{"compound": "Al2CuRu", "space_group": "P4mm", "method": "MACE-MPA-0 (machine-learned potential)", "lowest optical phonon at the zone centre (negative if imaginary) [cm⁻¹]": 59.50}
{"compound": "Hg2CdS3", "space_group": "Imm2", "method": "MACE-MPA-0 (machine-learned potential)", "lowest optical phonon at the zone centre (negative if imaginary) [cm⁻¹]": 27.21}
{"compound": "cesium silver antimony chloride double perovskite", "space_group": "Fm-3m", "method": "PBEsol", "lowest optical phonon at the zone centre (negative if imaginary) [cm⁻¹]": 21.85, "mean electronic relative permittivity": 4.869, "long-wavelength refractive index (mean over directions)": 2.207, "birefringence (extraordinary less ordinary index)": 0.000}
{"compound": "NBT", "space_group": "P4/mmm", "method": "MACE-MPA-0 (machine-learned potential)", "lowest optical phonon at the zone centre (negative if imaginary) [cm⁻¹]": -174.6}
{"compound": "CdHgSSe", "space_group": "R3m", "system": "at 2 GPa", "method": "PBEsol", "lowest optical phonon at the zone centre (negative if imaginary) [cm⁻¹]": 23.88}
{"compound": "hexagonal cadmium telluride", "space_group": "P63mc", "system": "-0.8% (0001) biaxial strain", "method": "PBEsol", "lowest optical phonon at the zone centre (negative if imaginary) [cm⁻¹]": 27.07}
{"compound": "YIn2ScN4", "space_group": "P3m1", "method": "r²SCAN", "lowest optical phonon at the zone centre (negative if imaginary) [cm⁻¹]": 76.69}
{"compound": "GeSiO4", "space_group": "Cmmm", "method": "PBEsol", "lowest optical phonon at the zone centre (negative if imaginary) [cm⁻¹]": 181.6, "mean electronic relative permittivity": 3.886, "long-wavelength refractive index (mean over directions)": 1.971}
{"compound": "SnMnTe3", "space_group": "R3", "method": "MACE-MPA-0 (machine-learned potential)", "remark": "doubtful: it relaxed to a cell whose proportions differ from the given one's by over 8%", "lowest optical phonon at the zone centre (negative if imaginary) [cm⁻¹]": 35.28}
{"compound": "AgInCl4", "space_group": "C2/m", "system": "-0.75% biaxial strain in the (100) plane", "method": "PBE+D3(BJ)", "lowest optical phonon at the zone centre (negative if imaginary) [cm⁻¹]": 35.13, "mean electronic relative permittivity": 3.618, "long-wavelength refractive index (mean over directions)": 1.902}
{"compound": "AuLiCl2", "space_group": "R-3m", "method": "PBE", "lowest optical phonon at the zone centre (negative if imaginary) [cm⁻¹]": -90.88, "mean electronic relative permittivity": 4.587, "long-wavelength refractive index (mean over directions)": 2.142}
{"compound": "columbite titania", "system": "+1% uniaxial deformation along [001]", "method": "vdW-DF-C09", "lowest optical phonon at the zone centre (negative if imaginary) [cm⁻¹]": 150.6}
{"compound": "NiScP", "space_group": "F-43m", "method": "PBEsol", "lowest optical phonon at the zone centre (negative if imaginary) [cm⁻¹]": 259.1}
{"compound": "Mg2CaAs2", "space_group": "P-3m1", "method": "PET-OMat-S+D3(BJ) (machine-learned potential)", "lowest optical phonon at the zone centre (negative if imaginary) [cm⁻¹]": 112.8}
{"compound": "Mo2Hf2CN3", "space_group": "R-3m", "method": "PET-MAD-S 1.6 (machine-learned potential)", "lowest optical phonon at the zone centre (negative if imaginary) [cm⁻¹]": 87.17}
{"compound": "TaRuBa2O6", "space_group": "Fm-3m", "method": "CHGNet 0.3.0 (machine-learned potential)", "lowest optical phonon at the zone centre (negative if imaginary) [cm⁻¹]": -35.04}